Computed values

| Formula | Symmetry | Functional | Average interband ε₂ between 800 and 2500 nm |
|---|---|---|---|
| tetragonal Ti3Cu4 | #139 | r2SCAN | 25 |
| orthorhombic molybdenum diphosphide (MoP2) | #36 | r2SCAN | 8.8 |
| Sr2AgAu3Sb4 | P-4m2 | r2SCAN+rVV10 | 17 |
| tetragonal EuRuOsP2 | #119 | r2SCAN | 21 |
| Ni3RhB2 | C2/m | r2SCAN | 36 |
| orthorhombic Ca3Zn4Sn4 | #71 | r2SCAN | 22 |
| Au5GaBi | P4/mmm | r2SCAN | 54 |
| hexagonal Zr2TaB6 | #191 | r2SCAN | 21 |
| hexagonal LaTaB4 | #191 | r2SCAN | 32 |
| monoclinic Ir3Zn | #12 | r2SCAN | 68 |
| cubic AuZnAl | #216 | r2SCAN | 25 |
| tetragonal MoRuZn | #107 | r2SCAN | 31 |
| monoclinic Sc4AuPSe2 | #10 | r2SCAN | 23 |
| monoclinic Ba2GeSi2 | #12 | r2SCAN | 21 |
| orthorhombic La4PtTe3 | #65 | r2SCAN+rVV10 | 15 |
| hexagonal Rh2Zn3Sn2 | #194 | r2SCAN | 30 |
| trigonal TaNbCSe2 | #156 | r2SCAN+rVV10 | 24 |
| YCo2Si4 | Pnma | r2SCAN | 19 |
| tetragonal Pd6AuGe | #123 | r2SCAN | 50 |
| Zr5S8 | C2/m | r2SCAN | 14 |
| hexagonal ordered LaCuSn0.5Si0.5 | #187 | r2SCAN | 25 |
| tetragonal MgPdAu2 | #123 | r2SCAN | 33 |
| orthorhombic Ta2NiSi | #38 | r2SCAN | 37 |
| orthorhombic LaIrB | #64 | r2SCAN | 28 |
| orthorhombic Zr5Al2Te2 | #64 | r2SCAN | 35 |
| monoclinic MgAg8Al2 | #12 | r2SCAN | 34 |
| tetragonal ordered Hf0.5Ti1.5Zn | #99 | r2SCAN | 24 |
| orthorhombic La3Ge3Si | #44 | r2SCAN | 29 |
| tetragonal YTaFe | #129 | r2SCAN | 24 |
| Y2ScNi | Pnma | r2SCAN | 34 |
| monoclinic Mg2PdSn2 | #12 | r2SCAN | 30 |
| tetragonal TaPd2Ag | #123 | r2SCAN | 37 |